DFT results

With r2SCAN+rVV10, we obtain for Cu2Se3 [P2/m] a calculated density of 6.13 g/cc, a ΔE vs. competing phases of 17 meV/atom, a cohesion energy of 3.42 eV atom⁻¹ and a DOS(EF) of 0.42 per eV per atom.
Calculations on CBi2 [P-3] with r2SCAN+rVV10 yield a calculated density of 8.95 g/cc, a ΔE vs. competing phases of 29 meV/atom, a cohesion energy of 4.24 eV atom⁻¹ and a DOS(EF) of 0.14 per eV per atom.
With DFT (r2SCAN), we obtain for Ca3HfO5 [C2/m] a calculated density of 4.84 g/cc, a ΔE vs. competing phases of 107 meV/atom and a cohesion energy of 6.33 eV atom⁻¹.
Calculations on Cr2MnGe [I4/mmm] with DFT (r2SCAN) yield a calculated density of 6.98 g/cc, a ΔE vs. competing phases of 30 meV/atom, a cohesion energy of 3.57 eV atom⁻¹ and a DOS(EF) of 0.46 per eV per atom.
With DFT (r2SCAN), we obtain for BaYGe2 [P21/c] (no spin) a calculated density of 5.46 g/cc, a cohesion energy of 4.27 eV atom⁻¹ and a DOS(EF) of 0.362 per eV per atom.
Calculations on Nb2Cu2B [Cmcm] with DFT (r2SCAN) yield a calculated density of 8.23 g/cc, a ΔE vs. competing phases of 147 meV/atom, a cohesion energy of 5.58 eV atom⁻¹ and a DOS(EF) of 0.59 per eV per atom.
Calculations on lithium bismuthate (LiBiO3) [R-3] with DFT (r2SCAN) yield a calculated density of 7.05 g/cc, a ΔE vs. competing phases of 47 meV/atom and a cohesion energy of 3.77 eV atom⁻¹.
With rev-vdW-DF2, we obtain for PdSiS3 [Pbam] (spin-restricted) a calculated density of 3.63 g/cc.
Calculations on LaYIrO5 [Cm] with DFT (r2SCAN) yield a calculated density of 7.63 g/cc, a ΔE vs. competing phases of 128 meV/atom and a cohesion energy of 6.29 eV atom⁻¹.
With DFT (r2SCAN), we obtain for La2TiAu4O2 [P4/mmm] a calculated density of 10.18 g/cc, a ΔE vs. competing phases of 315 meV/atom, a cohesion energy of 5.02 eV atom⁻¹ and a DOS(EF) of 0.33 per eV per atom.
With DFT (r2SCAN), we obtain for InGa2Ge3 [R3m] a calculated density of 5.61 g/cc, a ΔE vs. competing phases of 67 meV/atom, a cohesion energy of 3.22 eV atom⁻¹ and a DOS(EF) of 0.20 per eV per atom.
With r2SCAN+rVV10, we obtain for MgMoF8 [P2_12_12] a calculated density of 3.57 g/cc, a ΔE vs. competing phases of 36 meV/atom and a cohesion energy of 4.51 eV atom⁻¹.
With r2SCAN+rVV10, we obtain for pyrochlore Bi2Tc2O7 a calculated density of 8.54 g/cc, a ΔE vs. competing phases of -22 meV/atom and a cohesion energy of 5.06 eV atom⁻¹.
As measured, ScF3 (ScF3(II), orthorhombic, Pnma) has a density of 4 g/cm³ (X-ray density, metastable phase made at 100 kbar). Calculations on ScF3 [Pnma] (no spin) with r2SCAN+U yield a calculated density of 3.98 g/cc.
Calculations on Ga2B [P-1] with DFT (r2SCAN) yield a calculated density of 5.35 g/cc, a ΔE vs. competing phases of 79 meV/atom, a cohesion energy of 3.88 eV atom⁻¹ and a DOS(EF) of 0.20 per eV per atom.
Calculations on Y3Ni6N [C2/m] with DFT (r2SCAN) yield a calculated density of 7.02 g/cc, a ΔE vs. competing phases of 90 meV/atom, a cohesion energy of 5.09 eV atom⁻¹ and a DOS(EF) of 0.64 per eV per atom.
With DFT (r2SCAN), we obtain for TaRh6Sb [Fm-3m] a calculated density of 12.97 g/cc, a ΔE vs. competing phases of 44 meV/atom, a cohesion energy of 5.81 eV atom⁻¹ and a DOS(EF) of 0.47 per eV per atom.
Calculations on Al5Sb4P [I-4] with r2SCAN+rVV10 yield a calculated density of 3.99 g/cc, a ΔE vs. competing phases of 21 meV/atom and a cohesion energy of 3.66 eV atom⁻¹.
With DFT (r2SCAN), we obtain for Hf6Zr2C [R-3m] a calculated density of 11.30 g/cc, a ΔE vs. competing phases of 29 meV/atom, a cohesion energy of 6.59 eV atom⁻¹ and a DOS(EF) of 0.59 per eV per atom.
With DFT (r2SCAN), we obtain for Mo9Si [P-4m2] (spin-restricted) a calculated density of 9.63 g/cc, a cohesion energy of 5.58 eV atom⁻¹ and a DOS(EF) of 0.50 per eV per atom.
With r2SCAN+rVV10, we obtain for Ca2PbSnPo3Te [Pmmm] a calculated density of 7.02 g/cc, a ΔE vs. competing phases of 39 meV/atom and a cohesion energy of 3.57 eV atom⁻¹.
Calculations on SrCuS2O6 [P-1] with DFT (r2SCAN) yield a calculated density of 3.83 g/cc, a ΔE vs. competing phases of 45 meV/atom and a cohesion energy of 4.67 eV atom⁻¹.
Calculations on YScMnNiIr [P21/m] with DFT (r2SCAN) yield a calculated density of 8.02 g/cc, a ΔE vs. competing phases of 28 meV/atom, a cohesion energy of 5.23 eV atom⁻¹ and a DOS(EF) of 0.51 per eV per atom.
Calculations on RhZrSbSe5 [P63mc] with r2SCAN+rVV10 yield a calculated density of 6.31 g/cc, a ΔE vs. competing phases of 161 meV/atom, a cohesion energy of 4.24 eV atom⁻¹ and a DOS(EF) of 0.43 per eV per atom.